Within GLLB-SC, Mg3Cd3Zn2S8 (C2/m) (at 6 GPa) is found to have a harmonic mean of the directional hole effective masses of 0.566 m₀. GaAlB2N4 (Amm2) (uniaxial [100] strain of -1%) was studied in vdW-DF-cx, where its harmonic mean of the directional hole effective masses equals 0.649 m₀, its elastic strain energy equals 1.313 meV atom⁻¹ and its uniaxial tensile stress (negative in compression) equals -5.053 GPa. Zn2GeSiN4 (P21) was studied in r2SCAN meta-GGA (remark: doubtful), where its harmonic mean of the directional hole effective masses equals 0.847 m₀. beta-Cu2HgI4 (I-42m) (+2.4% biaxial strain in the (100) plane) was studied in DFT (PBEsol), where its harmonic mean of the directional hole effective masses equals 0.365 m₀, its elastic strain energy equals 2.207 meV atom⁻¹ and its average in-plane normal stress (+ tensile, − compressive) equals 0.480 GPa. WMoS2Se2 (P-6m2) was studied in DFT (PBE), where its harmonic mean of the directional hole effective masses equals 0.738 m₀. Within DFT-LDA, BPO4 (boron orthophosphate) (I222) (uniaxial ε_[100] = +3%, ε⊥ = 0) (remark: doubtful) is found to have a harmonic mean of the directional hole effective masses of 3.443 m₀. Na5Sb5P6H2 (Cm) (sheared by +1.5% between the [100] and [010] axes) was studied in DFT (PBE), where its harmonic mean of the directional hole effective masses equals 0.727 m₀, its elastic strain energy equals 0.187 meV atom⁻¹ and its shearing stress (τ) equals 0.169 GPa. ordered CdS0.75Se0.25 (R3m) ((0001) biaxial strain, ε = +1%) was studied in PBE+D3(BJ), where its harmonic mean of the directional hole effective masses equals 0.304 m₀. Within DFT-LDA, ordered Ge0.3Si0.7 (R3m) is found to have a harmonic mean of the directional hole effective masses of 0.161 m₀. Within r2SCAN meta-GGA, Hf5SiN8 (F-43m) is found to have a harmonic mean of the directional hole effective masses of 0.729 m₀. Within r2SCAN meta-GGA, Sc2In3AlN6 (Pm) (uniaxial ε_[100] = +2%, ε⊥ = 0) (remark: doubtful) is found to have a harmonic mean of the directional hole effective masses of 0.777 m₀. Sr2HfTiO6 (P4/mmm) was studied in AM05 (remark: doubtful), where its harmonic mean of the directional hole effective masses equals 1.245 m₀. bridgmanite (magnesium metasilicate) (Pnma) (uniaxial [100] strain of -0.75%) was studied in DFT (PBEsol), where its harmonic mean of the directional hole effective masses equals 1.408 m₀, its elastic strain energy equals 0.706 meV atom⁻¹ and its uniaxial tensile stress (negative in compression) equals -3.433 GPa. Within WC, matlockite-type SrFCl is found to have a harmonic mean of the directional hole effective masses of 1.446 m₀. Within r2SCAN meta-GGA, In2GaAl3P6 (P-4m2) is found to have a harmonic mean of the directional hole effective masses of 0.290 m₀. Within DFT (PBEsol), Sr2CaTeO6 (C2/m) (remark: doubtful) is found to have a harmonic mean of the directional hole effective masses of 1.944 m₀. ordered Zr0.8Hf0.2O2 (Immm) (external pressure of 3 GPa) was studied in r2SCAN meta-GGA (remark: doubtful), where its harmonic mean of the directional hole effective masses equals 0.709 m₀. Within GFN1-xTB (tight binding), a 2D slab of WSSe (uniaxial Δa/a0 = +1%, with a the shortest lattice vector) is found to have a harmonic mean of the directional hole effective masses of 0.724 m₀, an elastic strain energy of 1.016 meV atom⁻¹ and a uniaxial stress as force per unit width (positive for tension) of 1.054 N/m. Within DFT (PBE), CaPbTe2 (P4/mmm) ((001) biaxial strain, ε = +1.6%) is found to have a harmonic mean of the directional hole effective masses of 0.183 m₀, an elastic strain energy of 5.110 meV atom⁻¹ and an average in-plane normal stress (+ tensile, − compressive) of 1.451 GPa. Li5BiO (F-43m) (external pressure of 8 GPa) was studied in PBE+D3(BJ)+SOC (remark: doubtful: the gap is so narrow that the bands may be inverted), where its harmonic mean of the directional hole effective masses equals 0.089 m₀. In2GaAlO6 (Cm) (sheared by +2.25% between the [100] and [010] axes) was studied in DFT (PBEsol) (remark: doubtful: the differences between the cells may be largely numerical noise or rounding), where its harmonic mean of the directional hole effective masses equals 6.707 m₀. ordered Cd0.75Zn0.25Te (Cm) ((001) biaxial strain, ε∥ = +3%, ε⊥ = 0) was studied in DFT (PBEsol), where its harmonic mean of the directional hole effective masses equals 0.163 m₀, its elastic strain energy equals 15.26 meV atom⁻¹ and its average in-plane normal stress (+ tensile, − compressive) equals 2.504 GPa. Within DFT (PBE), Sc2YAlO6 (R3) (remark: doubtful) is found to have a harmonic mean of the directional hole effective masses of 2.342 m₀. Within vdW-DF-C09, InGaAl5As7 (Cm) (uniaxial [010] strain of -1%) is found to have a harmonic mean of the directional hole effective masses of 0.188 m₀. Within DFT-LDA, CrSi2 (P6422) (-2.4% uniaxial strain along [0001]) (remark: doubtful: the gap is so narrow that the bands may be inverted) is found to have a harmonic mean of the directional hole effective masses of 1.032 m₀. Measurements on unstrained CrSi2 (C40, P6222) find a hole mass of 3.2 m_e (density-of-states). Within r2SCAN meta-GGA, InGaN2 (P3m1) (on the lattice of InScN2) is found to have a harmonic mean of the directional hole effective masses of 0.132 m₀. Cd2SnGeO6 (R3) ((0001) biaxial strain, ε∥ = +1%, ε⊥ = 0) was studied in PBE+D3+SOC, where its harmonic mean of the directional hole effective masses equals 2.124 m₀. Within r2SCAN+rVV10, AlBN2 (Pmm2) (external pressure of 6 GPa) (remark: doubtful) is found to have a harmonic mean of the directional hole effective masses of 1.194 m₀. Within DFT (PBEsol), antiperovskite Ca3NBi is found to have a harmonic mean of the directional hole effective masses of 0.103 m₀, a GH of 50.89 GPa, a polycrystalline Young's modulus (Hill) of 118.6 GPa, a C11 of 126.0 GPa and a C12 of 25.52 GPa. Cu2PbGeS4 (I-4) (+2.4% biaxial strain in the (001) plane, other dimensions held) was studied in WC, where its harmonic mean of the directional hole effective masses equals 0.818 m₀. Within GLLB-SC, In3BP4 (P-43m) (external pressure of 0.5 GPa) is found to have a harmonic mean of the directional hole effective masses of 0.503 m₀. Within vdW-DF-cx, Pb2TiSnO6 (Pmm2) ((010) biaxial strain, ε∥ = +1.5%, ε⊥ = 0) is found to have a harmonic mean of the directional hole effective masses of 0.649 m₀.